First-principles data

crystal, space group, case, functional, remark, result
Co2AuCu2In, P3m1, under 16 GPa, r2SCAN-L, -, electronic density of states near the Fermi level (within about 0.2 eV) 0.714 states/eV per atom; spin polarization near the Fermi level -46.58 %; largest on-site spin moment 1.098 μ_B
Co2Pd2Ni3, Cm, +3% shear strain between [010] and [100], PBEsol, -, electronic density of states near the Fermi level (within about 0.2 eV) 1.135 states/eV per atom; spin polarization near the Fermi level -75.68 %; largest on-site spin moment 1.889 μ_B; energy relative to the unstrained structure 4.533 meV atom⁻¹; shear stress 4.078 GPa
Ni2Co5Cu, Cmmm, -, LDA, -, electronic density of states near the Fermi level (within about 0.2 eV) 1.080 states/eV per atom; spin polarization near the Fermi level -67.74 %; G_VRH 120.5 GPa; modulus of elasticity (Hill average) 312.1 GPa; largest on-site spin moment 1.581 μ_B; MAE (positive for easy axis) 0.037 meV atom⁻¹
BaAu2, P6/mmm, -, r2SCAN, -, electronic density of states near the Fermi level (within about 0.2 eV) 0.297 states/eV per atom; avg. Fermi velocity vF 7.083 10⁵ m/s
YFeI, P-3m1, -, LDA+SOC, -, electronic density of states near the Fermi level (within about 0.2 eV) 0.641 states/eV per atom; largest on-site spin moment 1.106 μ_B; largest absolute orbital contribution to an atom's magnetic moment 0.012 μ_B
TaAl5, R32, -, LAK, -, electronic density of states near the Fermi level (within about 0.2 eV) 0.194 states/eV per atom
MnCo3Fe2Ni2, P-4m2, -, PBEsol, not the ground state, electronic density of states near the Fermi level (within about 0.2 eV) 1.131 states/eV per atom; spin polarization near the Fermi level -2.04 %; largest on-site spin moment 2.217 μ_B; MAE (positive for easy axis) 0.015 meV atom⁻¹; uniaxial magnetocrystalline anisotropy constant Ku (positive for easy axis) 0.230 MJ/m³; orbital magnetic moment of the most magnetic element 0.047 μ_B
AuCu2Li, I-4m2, -, PBEsol, -, electronic density of states near the Fermi level (within about 0.2 eV) 0.262 states/eV per atom; avg. Fermi velocity vF 9.773 10⁵ m/s